Simulation summary

crystal & symmetry & method & number of electrons in occupied 4d states per Y atom & occupied Y 4d band centre relative to EF [eV] & number of electrons in occupied 3d states per Co atom & occupied Co 3d band centre relative to EF [eV] & number of electrons in occupied 4s states per Ge atom & occupied Ge 4s band centre relative to EF [eV] \\
\hline
Y3Co4Ge4 & I-43m & r2SCAN & 2.1 & -2.79 & 7.9 & -2.12 & 1.4 & -9.40 \\